DFT results

At the r²SCAN+rVV10 level, initially bare Ru(0001), after adsorbing 15.9 Cl per nm² (0.76 nm² cell) (remark: a rebuilt layer, which a real surface needn't reach; this method missed its lab check on level shifts) shows a work function of 6.67 eV and a change in work function from the unmodified surface of 1.60 eV.
According to HSE06, V_O plus 2 N replacing 2 neighboring O, near the a-Al2O3/a-InGaZnO4 heterointerface (depth in a-Al2O3 = 0.6 Å, relative to interface 1) (remark: one site in one model) has a net spin moment (charge state 0) of 0.00 μB.
At the PBE0-D3(BJ)//ωB97X-D3(BJ) level, the electron-impact fragmentation of MoH2Cl2 gas into a rearranged MoH2Cl⁺ cation and the atomic anion Cl⁻ (remark: not checked against measurements) shows a thermochemical threshold energy at 0 K of 8.49 eV.
At the r²SCAN+rVV10 level, wurtzite AlN with Sc on 50% of the cation sites, with the dopants filling whole columns along c (stress-free, Al24Sc24N48 cell) shows a mean Bader charge of Al of 2.49 e, a mean Bader charge of Sc of 1.88 e and a mean Bader charge of N of -2.19 e.